Simulation summary

monoclinic C8H12O6P2 [P21/c]
functional: r²SCAN+rVV10
effective mass of electrons at an angle of 15° to the crystallographic a axis: 2.2 m_0
me*[010]: 7.0 m_0
electron m* at 15° relative to the a–b plane normal: 7.6 m_0

tetragonal AgAu5Zn intermetallic [P4/mmm]
functional: r²SCAN
Fermi-level density of states: 0.29 per eV per atom

cubic TiAuZn2 intermetallic [F-43m]
functional: r²SCAN
distance between the nearest gold and zinc atoms: 2.71 Å
distance between the nearest titanium and gold atoms: 2.71 Å
distance between the nearest titanium and zinc atoms: 2.71 Å

tetragonal barium gold zinc germanide (Ba2Au3ZnGe4) [P-4m2]
functional: r²SCAN
electron occupation of the 5p subshell per barium atom: 6.0
DOS-weighted average of E − EF over occupied Ba 5p states: -13.41 eV
electron occupation of the 5d subshell per gold atom: 9.6
DOS-weighted average of E − EF over occupied Au 5d states: -5.00 eV
electron occupation of the 3d subshell per zinc atom: 10
DOS-weighted average of E − EF over occupied Zn 3d states: -7.37 eV

trigonal Tm2O2(CN2) [P-3m1]
functional: r²SCAN
distance between the nearest carbon and nitrogen atoms: 1.23 Å
distance between the nearest thulium and oxygen atoms: 2.18 Å

V4AuGa [Cmmm]
functional: r²SCAN
largest sphere-integrated spin magnetic moment: 1.41 Bohr magnetons

hexagonal Lu3Ni8Al intermetallic [P63/mmc]
functional: r²SCAN
electric field gradient (EFG) Vzz at aluminum nuclei: -2.89 ×10²¹ V/m²
asymmetry parameter η of the Al EFG tensor: 0.00
size of the Al NMR quadrupolar coupling CQ: 10.2 MHz
highest nuclear quadrupole resonance frequency of aluminum: 3.07 MHz

Ca2RuAuN [P4/mmm]
functional: r²SCAN
average Bader volume per Ca atom: 13.0 Å^3
average Bader volume per Ru atom: 23.1 Å^3
average Bader volume per Au atom: 32.8 Å^3
average Bader volume per N atom: 12.7 Å^3

tetragonal zinc indium aluminum sulfide (ZnInAlS4) [I-4]
functional: r²SCAN
electron effective mass m*: 0.28 m_0

orthorhombic In8SnBi2 intermetallic [Immm]
functional: r²SCAN
mean Bader effective charge QB of In: 0.11 e
mean Bader effective charge QB of Sn: -0.16 e
mean Bader effective charge QB of Bi: -0.34 e

tetragonal Mn5Al2SiB2 [P4/mbm]
functional: r²SCAN
ΔHf: -0.26 eV per atom

orthorhombic LaPdCu2Ga2 intermetallic [Cmmm]
functional: r²SCAN
interband ε2 at 0.5 eV: 71
interband ε2 at 0.75 eV: 36
interband ε2 at 1 eV: 27
interband ε2 at 1.25 eV: 19
interband ε2 at 1.5 eV: 17
interband ε2 at 2 eV: 13